Computed values

According to DFT-r2SCAN, Cd2Zn3Se3Te2 in R3m (same cell size and shape as Hg2Zn3Se3Te2) has a calculated band gap of 0.4 eV. According to vdW-DF-cx, In6C3N2 in R-3m has a calculated band gap of 0.0 eV.